DFT results

When an O atom (bonded to 3 In; 3.61 Å from the defect) at an O vacancy (charge +2; the missing O was bonded to 2 In, 1 Ga and 1 Zn; nearest metals Ga at 1.6 Å, Zn at 2.1 Å, In at 2.6 Å, In at 2.8 Å and Zn at 3.4 Å) in amorphous phase of In-Ga-Zn-O with 2:1:2 cation stoichiometry is calculated with HSE06 on r²SCAN geometries (remark: such values missed their lab check; a learned potential made the glass), the nuclear quadrupole coupling constant C_Q of ¹⁷O is 4.03 MHz.